First-principles data

1. PuSb (Fm-3m): r²SCAN+rVV10 absorption of a small sphere in water (400 to 700 nm) 14 μm²/μm³, absorption of a small sphere in water (700 to 1350 nm) 6.0 μm²/μm³
2. Ag2Br2F (Pnma): DFT-r2SCAN absorption of a small sphere in water (400 to 700 nm) 15 μm²/μm³, absorption of a small sphere in water (700 to 1350 nm) 25 μm²/μm³
3. Zr7Ni3 (P63mc): DFT-r2SCAN absorption of a small sphere in water (400 to 700 nm) 15 μm²/μm³, absorption of a small sphere in water (700 to 1350 nm) 4.3 μm²/μm³
4. In$_{3}$Ir$_{2}$RhY$_{3}$ (P-62m): DFT-r2SCAN absorption of a small sphere in water (400 to 700 nm) 16 μm²/μm³, absorption of a small sphere in water (700 to 1350 nm) 6.0 μm²/μm³
5. Au$_{9}$LaPt$_{3}$ (C2/m): DFT-r2SCAN absorption of a small sphere in water (400 to 700 nm) 16 μm²/μm³, absorption of a small sphere in water (700 to 1350 nm) 5.0 μm²/μm³
6. Ta3Pt (Pm-3n): DFT-r2SCAN absorption of a small sphere in water (400 to 700 nm) 9.4 μm²/μm³, absorption of a small sphere in water (700 to 1350 nm) 3.3 μm²/μm³
7. Bi$_{3}$CaPd$_{4}$Sr$_{2}$ (P-4m2): r²SCAN+rVV10 absorption of a small sphere in water (400 to 700 nm) 20 μm²/μm³, absorption of a small sphere in water (700 to 1350 nm) 8.0 μm²/μm³
8. Al$_{12}$BaCu$_{6}$ (R-3m): DFT-r2SCAN absorption of a small sphere in water (400 to 700 nm) 9.5 μm²/μm³, absorption of a small sphere in water (700 to 1350 nm) 2.9 μm²/μm³
9. Bi$_{2}$Ca$_{6}$NS (Fm-3m): r²SCAN+rVV10 absorption of a small sphere in water (400 to 700 nm) 5.4 μm²/μm³, absorption of a small sphere in water (700 to 1350 nm) 13 μm²/μm³
10. Ba4Si23 (Pm-3n): DFT-r2SCAN absorption of a small sphere in water (400 to 700 nm) 6.7 μm²/μm³, absorption of a small sphere in water (700 to 1350 nm) 11 μm²/μm³
11. CaGa$_{9}$Y$_{2}$ (P4/mmm): DFT-r2SCAN absorption of a small sphere in water (400 to 700 nm) 9.3 μm²/μm³, absorption of a small sphere in water (700 to 1350 nm) 2.8 μm²/μm³
12. AlInNi$_{6}$ (P4/mmm): DFT-r2SCAN absorption of a small sphere in water (400 to 700 nm) 19 μm²/μm³, absorption of a small sphere in water (700 to 1350 nm) 3.3 μm²/μm³